First-principles data

Task: estimate the r²SCAN+SOC result for Pt2Au19Cu14 (P1) (close pair).
Answer: density of electronic states g(E) within roughly 0.4 eV on either side of the Fermi level 0.309 states/eV per atom